Computed values

formula, case, theory, remark, result
uncovered (111) face of copper, "Cl atom (in ClIn; bonded to In) of reacted InCl3 (split into ClIn (on Cu) and 2 × Cl (on Cu)), coverage 1.14 per nm²", PBEsol ΔSCF on r2SCAN+rVV10 geometries, "its lab check passed, but had no case like this; other products may be lower; a charge-transfer final state, so the main line may lie higher", Fermi-referenced Cl 2p3/2 XPS binding energy calibrated to a single measured peak 198.12 eV
β-Si3N4(0001) slab terminated by 6.0 NH2 and 6.0 NH per square nanometer of surface, "Cl atom (in Cl2H2HfN; bonded to Hf; accepting an H bond from N; one of 2 alike) of the adsorbed product of the step N-HfCl3* + NH3 → N-HfCl2(NH2)* + HCl (earlier: HfCl4 binds at N-H and loses Cl as HCl), coverage 0.67 per nm²", HSE06 ΔSCF on r2SCAN+rVV10 geometries, "its lab check passed, but had no case like this; the product may have lower forms", BE(Cl 2p3/2) relative to E_vac of the surface prior to adsorption (single-line experimental calibration) 201.54 eV
Si(100)-(2×1) slab with one NH2 at the same end of every dimer in a row and one H at the opposite end, "Cl atom (in ClMoO2; bonded to Mo) of the adsorbed product of the step N-H* + MoO2Cl2 → N-MoO2Cl* + HCl, coverage 0.85 per nm²", r2SCAN ΔSCF on r2SCAN+rVV10 geometries, "its lab check passed, but had no case like this; the product may have lower forms; less sure, as electrons probably drifted into a level that the hole pulls down", BE(Cl 2p3/2) relative to E_vac of the surface prior to adsorption (single-line experimental calibration) 203.66 eV
bare C54-TiSi2(001), "Cl atom (bonded to Ti of the surface; one of 2 alike) of reacted Cl2 (split into 2 × Cl (on Ti)), coverage 0.64 per nm²", r2SCAN ΔSCF on r2SCAN+rVV10 geometries, "its lab check passed, but had no case like this; the thin slab distorts; the surface is metastable, as it has a lower form; other products may be lower", Fermi-referenced Cl 2p3/2 XPS binding energy calibrated to a single measured peak 198.06 eV
"hydroxylated wurtzite ZnO(0001), with 5.6 bridging OH per nm²", "Cl atom (in AlCl2; bonded to Al, and to Zn of the surface) of the adsorbed product of the step O-H* + AlCl3 → O-AlCl2* + HCl, coverage 0.92 per nm²", r2SCAN ΔSCF on r2SCAN+rVV10 geometries, "its lab check passed, but had no case like this; the slab has an unscreened polarization field; the slab's own field lowers the top's lines by roughly 0.2 eV against the substrate's; the product may have lower forms", BE(Cl 2p3/2) relative to E_vac of the surface prior to adsorption (single-line experimental calibration) 202.69 eV
"bare, unpassivated (10-10) AlN", "Cl atom (in Cl3Si; bonded to Si, and to Al of the surface) of reacted SiCl4 (split into Cl3Si (on Al and N) and Cl (on Al)), coverage 1.08 per nm²", HSE06 ΔSCF on r2SCAN+rVV10 geometries, "its lab check passed, but had no case like this; other products may be lower", BE(Cl 2p3/2) relative to E_vac of the surface prior to adsorption (single-line experimental calibration) 205.45 eV
"bare, unpassivated (110) RuAl", "Cl atom (in ClSi; bonded to Si) of reacted SiH2Cl2 (split into ClSi (on Ru), 2 × H (on Ru) and Cl (on Al and Ru)), coverage 1.00 per nm²", r2SCAN ΔSCF on r2SCAN+rVV10 geometries, "its lab check passed, but had no case like this; other products may be lower", Fermi-referenced Cl 2p3/2 XPS binding energy calibrated to a single measured peak 199.16 eV
"O-precovered Ru(0001) (0.25 ML, hcp sites, 2×2)", "Cl atom (bonded to 3 Ru of the surface; one of 2 alike) of reacted SiCl4 (split into Cl2Si (on O and Ru) and 2 × Cl (on Ru)), coverage 0.99 per nm²", RPBE ΔSCF on r2SCAN+rVV10 geometries, "its lab check passed, but had no case like this; other products may be lower", Fermi-referenced Cl 2p3/2 XPS binding energy calibrated to a single measured peak 198.52 eV
uncovered (111) face of iridium, "Cl atom (bonded to Ta, and to Ir of the surface; one of 4 alike) of intact adsorbed TaCl5, coverage 0.98 per nm²", PBEsol ΔSCF on r2SCAN+rVV10 geometries, "its lab check passed, but had no case like this", Fermi-referenced Cl 2p3/2 XPS binding energy calibrated to a single measured peak 198.35 eV
monoclinic HfO2 with a fluorinated (001) face carrying bridging fluorine at an areal density of 7.6 nm⁻², "Cl atom (bonded to Hf, and to Hf of the surface; one of 2 alike) of intact adsorbed HfCl4, coverage 0.95 per nm²", HSE06 ΔSCF on r2SCAN+rVV10 geometries, "its lab check passed, but had no case like this; one of several forms of this termination; the surface is metastable, as it has a lower form", BE(Cl 2p3/2) relative to E_vac of the surface prior to adsorption (single-line experimental calibration) 204.80 eV
"silanol-terminated SiO2 (α-cristobalite, (101) face) with 4.9 single ≡Si–OH sites per nm²", "Cl atom (in ClH3MoO3; bonded to Mo) of the adsorbed product of the step O-MoCl2(OH)2* + H2O → O-MoCl(OH)3* + HCl (earlier: MoCl5 binds at O-H and loses Cl as HCl, then H2O replaces the grafted group's Cl with OH, releasing HCl (twice)), coverage 0.61 per nm²", PBEsol ΔSCF on r2SCAN+rVV10 geometries, "its lab check passed, but had no case like this; the product may have lower forms", BE(Cl 2p3/2) relative to E_vac of the surface prior to adsorption (single-line experimental calibration) 204.06 eV
clean CoSi2(111) surface with Si–Co–Si trilayer termination, "Cl atom (in ClHSi; bonded to Si) of reacted SiH2Cl2 (split into ClH2Si (on Co and Si) and Cl (on Co and Si)), coverage 0.91 per nm²", PBEsol ΔSCF on r2SCAN+rVV10 geometries, "its lab check passed, but had no case like this; other products may be lower", Fermi-referenced Cl 2p3/2 XPS binding energy calibrated to a single measured peak 199.16 eV
"Al2O3 (amorphous, 7.2 surface OH per nm²)", "Cl atom (bonded to W; one of 4 alike) of intact adsorbed WOCl4, coverage 0.90 per nm²", PBEsol ΔSCF on r2SCAN+rVV10 geometries, "its lab check passed, but had no case like this; one small patch, and a learned potential made the glass; the surface is metastable, as it has a lower form; a bond of the surface opens", BE(Cl 2p3/2) relative to E_vac of the surface prior to adsorption (single-line experimental calibration) 204.10 eV
hydroxylated MgO(111) surface with 13.1 bridging OH groups per nm², "Cl atom (bonded to Ti; accepting an H bond from O; one of 4 alike) of intact adsorbed TiCl4, coverage 1.09 per nm²", HSE06 ΔSCF on r2SCAN+rVV10 geometries, "its lab check passed, but had no case like this; a bond of the surface opens", BE(Cl 2p3/2) relative to E_vac of the surface prior to adsorption (single-line experimental calibration) 200.98 eV
uncovered (111) face of rhodium, "Cl atom (in Cl4Nb; bonded to Nb) of reacted NbCl5 (split into Cl4Nb (on Rh) and Cl (on Rh)), coverage 1.01 per nm²", r2SCAN ΔSCF on r2SCAN+rVV10 geometries, "its lab check passed, but had no case like this; other products may be lower", Fermi-referenced Cl 2p3/2 XPS binding energy calibrated to a single measured peak 198.01 eV
uncovered (110) face of molybdenum, "Cl atom (in Cl4W; bonded to W, and to Mo of the surface; one of 2 alike) of the adsorbed product of the step WCl5 → WCl4* + Cl*, coverage 0.89 per nm²", r2SCAN ΔSCF on r2SCAN+rVV10 geometries, "its lab check passed, but had no case like this; the product may have lower forms", Fermi-referenced Cl 2p3/2 XPS binding energy calibrated to a single measured peak 199.04 eV
bare (010) face of beta-Ga2O3, "Cl atom (bonded to 2 Ga of the surface) of the adsorbed product of the step HfCl4 → HfCl3* + Cl*, coverage 0.73 per nm²", HSE06 ΔSCF on r2SCAN+rVV10 geometries, "its lab check passed, but had no case like this; the surface is metastable, as it has a lower form; the product may have lower forms", BE(Cl 2p3/2) relative to E_vac of the surface prior to adsorption (single-line experimental calibration) 205.41 eV
"clean (010)-oriented NiSi surface (Pnma convention, b shorter than a and c)", "Cl atom (bonded to Si of the surface) of reacted PCl3 (split into Cl2P (on Ni and Si) and Cl (on Si)), coverage 0.89 per nm²", PBEsol ΔSCF on r2SCAN+rVV10 geometries, "its lab check passed, but had no case like this; the thin slab distorts; the surface is metastable, as it has a lower form; other products may be lower", Fermi-referenced Cl 2p3/2 XPS binding energy calibrated to a single measured peak 198.66 eV
"bare, distorted (100) surface of cubic TaN", "Cl atom (in Cl2HSi; bonded to Si, and to Ta of the surface; one of 2 alike) of reacted SiHCl3 (split into Cl2HSi (on Ta) and Cl (on Ta)), coverage 0.65 per nm²", RPBE ΔSCF on r2SCAN+rVV10 geometries, "its lab check passed, but had no case like this; the thin slab distorts; the surface is metastable, as it has a lower form; the slab is probably too thin, so it may be 0.4 eV off; other products may be lower", Fermi-referenced Cl 2p3/2 XPS binding energy calibrated to a single measured peak 200.26 eV
uncovered (0001) face of cobalt, "Cl atom (in AlCl; bonded to Al) of reacted AlCl3 (split into AlCl (on Co) and 2 × Cl (on Co)), coverage 1.19 per nm²", r2SCAN ΔSCF on r2SCAN+rVV10 geometries, "its lab check passed, but had no case like this; other products may be lower", Fermi-referenced Cl 2p3/2 XPS binding energy calibrated to a single measured peak 198.94 eV
"InGaZnO4 (amorphous, 6.9 surface OH per nm²)", "Cl atom (bonded to Al, and to Ga of the surface) of intact adsorbed AlCl3, coverage 0.86 per nm²", r2SCAN ΔSCF on r2SCAN+rVV10 geometries, "its lab check passed, but had no case like this; one small patch, and a learned potential made the glass; the surface is metastable, as it has a lower form; a bond of the surface opens", BE(Cl 2p3/2) relative to E_vac of the surface prior to adsorption (single-line experimental calibration) 204.04 eV
uncovered (110) face of tungsten, "Cl atom (bonded to 3 W of the surface) of reacted HCl (split into Cl (on W) and H (on W)), coverage 0.88 per nm²", RPBE ΔSCF on r2SCAN+rVV10 geometries, "its lab check passed, but had no case like this; other products may be lower", Fermi-referenced Cl 2p3/2 XPS binding energy calibrated to a single measured peak 199.63 eV